Computed values

- orthorhombic AgCoPtO4 [No. 74]: HSE06 computed electronic band gap 2.37 eV
- tetragonal TaRe4Al4 [No. 139]: a learned potential, quasi-harmonic to first order, on a structure that the potential relaxed and DFT didn't thermal expansion coefficient along the c axis at 300 K from a machine-learned potential 8.1 ppm/K
- tetragonal Be2SiO4 [No. 122], temperature: 300, mass of: Si, mass: 72.6: Boltzmann equation in r²SCAN, with Si's mass set to 72.6 average lattice thermal conductivity at 300 K (BTE, r2SCAN) with the atomic mass of one element changed 66.20 W m-1 K-1, lattice thermal conductivity along the most conductive direction at 300 K (BTE, r2SCAN, atomic mass of one element changed) 67.72 W m-1 K-1, lowest directional κL at 300 K (r2SCAN, phonon BTE, mass of one element altered) 65.44 W m-1 K-1, lattice thermal conductivity anisotropy κ_max/κ_min at 300 K with one element's mass changed (BTE, r2SCAN) 1.03, mean phonon thermal conductivity of the isotopically pure crystal at 300 K from the Boltzmann transport equation in r2SCAN, with the mass of one element altered 68.45 W m-1 K-1, mean relative phonon linewidth at 300 K (BTE, r2SCAN, one element's mass changed) 0.34 %
- orthorhombic Ba2YCu [No. 63], start: r²SCAN: G0W0 from r²SCAN inelastic lifetime τ of 2 eV electrons in the G0W0 approximation 2.0 fs, G₀W₀ IMFP for 2 eV electrons 0.4 nm, τh at 2 eV (G₀W₀) 1.9 fs, inelastic scattering length of holes at 2 eV in the G0W0 approximation 0.5 nm, G₀W₀ IMFP for 5 eV electrons 0.2 nm
- orthorhombic La5Pd4S [No. 71]: PBEsol theoretical density 7.72 g/cm3, formation energy ΔEcp relative to the most competing phases 45 meV per atom, total DOS at the Fermi energy 0.89 per eV per atom
- CuHg2GaTe4 [P-42m], (101) surface: r²SCAN+rVV10 specific surface energy 0.39 J/m²
- monoclinic CsSrAsSe4 [No. 4]: HSE06 computed min. direct gap 2.15 eV
- rhombohedral ScTa3S6 [No. 155], temperature: 300: Boltzmann equation in PET-MAD, on a structure that the potential relaxed and DFT didn't relative coherence contribution to the lattice thermal conductivity at 300 K (BTE, machine-learned potential) 0.52 %, four-phonon scattering fraction for heat-carrying phonons at 300 K (BTE, MLIP) 9.4 %, cutoff MFP giving half of the total lattice thermal conductivity at 300 K by the BTE with a machine-learned force field 113.3 nm, phonon thermal conductivity along a at 300 K from the BTE with MLIP force constants 24.72 W m-1 K-1, lattice thermal conductivity along the b axis at 300 K from the Boltzmann transport equation with a machine-learning potential 24.72 W m-1 K-1, κph ∥ c (300 K, BTE, ML potential) 8.92 W m-1 K-1